According to HSE06-D3(BJ)//r²SCAN+rVV10, the reaction Co(C5H5)* + H2 → CoH* + CpH on amorphous Al2O3 with 7.2 OH per nm², carrying the product of O-H* + CoCp2 → O-Co(C5H5)* + CpH (1.11 nm² cell) (remark: not checked against measurements; its electronic state is in doubt; one patch of a glass that a learned potential made; the precursor's own reaction is doubtful; the reference surface isn't in its lowest form; the reference surface relaxed to a lower form; the slab has a lower form; the surface rearranged as it relaxed) has an energy of the adsorbed products relative to the separated reactants of 1.05 eV, a reaction energy between isolated reactants and isolated products of 0.95 eV and a gaseous product desorption energy of -0.10 eV.
According to rev-vdW-DF2//r²SCAN+rVV10, the reaction O-H* + Hf(NMe2)4 → O-Hf(NMe2)3* + HNMe2 (Hf(NMe2)4 = tetrakis(dimethylamido)hafnium) at a full inhibitor layer of (dimethylamino)dimethyl(3,3,3-trifluoropropyl)silane (bound by SiMe2(C2H4CF3)(NMe2) + H* → SiC5H10F3* + C2H7N; 1.7 per nm²) on amorphous HfO2 with 6.7 OH per nm² (1.19 nm² cell) (remark: not checked against measurements; a surface atom is drawn up, over an unknown barrier; one patch of a glass that a learned potential made) has an energy of the adsorbed products relative to the separated reactants of -0.48 eV and a reaction energy between isolated reactants and isolated products of -0.28 eV.
At the optB88-vdW//r²SCAN+rVV10 level, the reaction MoO2Cl2 → MoO2Cl* + Cl* at a full inhibitor layer of aniline (bound by aniline → C6H6N* + H*; 3.6 per nm²), less one molecule per cell, on bare CoSi2(111), ending in a Si-Co-Si trilayer (1.10 nm² cell) (remark: not checked against measurements) shows an energy of the adsorbed products relative to the separated reactants of -2.92 eV.
At the HSE06-D3(BJ)//r²SCAN+rVV10 level, the reaction Si-H* + Ru(EtCp)2 → Si-Ru(EtCp)* + EtCpH (Ru(EtCp)2 = bis(ethylcyclopentadienyl)ruthenium) on Si0.5Ge0.5(100)-(2×1) slab with one H adsorbed on each atom of the surface dimers (1.22 nm² surface unit cell) (remark: not checked against measurements; one random arrangement of the alloy) shows an energy of the adsorbed products relative to the separated reactants of 0.73 eV, a reaction energy between isolated reactants and isolated products of 2.06 eV and a gaseous product desorption energy of 1.33 eV.
At the optB88-vdW//r²SCAN+rVV10 level, the reaction MoO2Cl2 → MoO2Cl* + Cl* at a full inhibitor layer of pyridine (bound by pyridine → C5H4N* + ½ H2; 5.2 per nm²), less one molecule per cell, on distorted cubic TaN(100), bare (1.54 nm² surface unit cell) (remark: not checked against measurements; its electronic state is in doubt; the ideal slab's distortion is peculiar to this cell) shows an energy of the adsorbed products relative to the separated reactants of -2.85 eV.
According to HSE06-D3(BJ)//r²SCAN+rVV10, the reaction O-H* + Ru(EtCp)(dmpd) → O-Ru(EtCp)* + Hdmpd (Ru(EtCp)(dmpd) = (2,4-dimethylpentadienyl)(ethylcyclopentadienyl)ruthenium) on OH-terminated a-MoO3 (4.1 OH/nm²) as a model for molybdenum native oxide (1.46 nm² surface unit cell) (remark: not checked against measurements; one patch of a glass that a learned potential made) has a reaction energy between isolated reactants and isolated products of -0.52 eV.
According to rev-vdW-DF2//r²SCAN+rVV10, the reaction Mo(C6H6)* + H2 → Mo(H2)* + C6H6 (with the co-reactant's H-H bond parted) on AlN(0001), with NH2 on three in four of the top Al atoms and NH3 on the rest, carrying the product of Mo(C6H6)2 → Mo(C6H6)* + C6H6 (1.00 nm² surface unit cell) (remark: not checked against measurements; its electronic state is in doubt; the polar slab has an unscreened field; the precursor's own reaction is doubtful) has a reaction energy between isolated reactants and isolated products of 2.11 eV.
At the RPBE//r²SCAN+rVV10 level, the reaction C2F3O2* + H2 → CF3COOH + H* at a full inhibitor layer of CF3COOH (bound by CF3COOH → C2O2F3* + ½ H2; 5.6 per nm²) on bare TiN(100) surface (1.78 nm² surface unit cell) (remark: r2SCAN+rVV10 missed its lab check on layers' densities and losses) shows an energy of the adsorbed products relative to the separated reactants of 1.89 eV, a reaction energy between isolated reactants and isolated products of 1.14 eV and a gaseous product desorption energy of -0.75 eV.
According to rev-vdW-DF2//r²SCAN+rVV10, the reaction Ge-H* + RuO4 → Ge-(RuO4·H)* on H/Ge(100)-(2×1) at one H per dimer atom (1.28 nm² surface unit cell) (remark: not checked against measurements) has an annealed-surface reaction energy, separated reactants to adsorbed products of -2.31 eV.
At the ωB97M-V//r²SCAN+rVV10 level, the reaction MoOCl4 → MoOCl4* (with its Mo=O added across a bond of the surface's Si, which opens) on a-SiO2 surface covered with fluorine at 4.1 atoms/nm² (1.45 nm² surface unit cell) (remark: not checked against measurements; one patch of a glass that a learned potential made; the slab has a lower form) shows an energy of the adsorbed products relative to the separated reactants of 0.40 eV.
At the rev-vdW-DF2//r²SCAN+rVV10 level, the reaction C8H18O3P* → C8H18O2P* + O* at a full inhibitor layer of octylphosphonic acid (bound by OctPO3H2 → PC8H18O3* + ½ H2; 5.4 per nm²) on bare (110) face of tungsten (1.48 nm² surface unit cell) (remark: r2SCAN+rVV10 missed its lab check on layers' densities and losses; the products may lie far above their lowest places) shows a ΔE_rxn to the adsorbed products of -0.26 eV.
At the r²SCAN+rVV10 level, the reaction [C6H6N]* + Hf(MeCp)2Me2 → Me* + [C6H6N]Hf(MeCp)2Me* (Hf(MeCp)2Me2 = dimethylbis(methylcyclopentadienyl)hafnium) at a full inhibitor layer of aniline (bound by aniline → C6H6N* + ½ H2; 1.9 per nm²), less one molecule per cell, on bare (0001) face of ruthenium (1.57 nm² surface unit cell) (remark: not checked against measurements) shows an energy of the adsorbed products relative to the separated reactants of -1.87 eV.